First-principles data

We ran SevenNet-0+D3(BJ) (machine-learned potential) on Bi2Si3Se9 (space group P63/m) (remark: without LO-TO splitting) and found that its highest optical phonon frequency at Γ is 453 cm-1.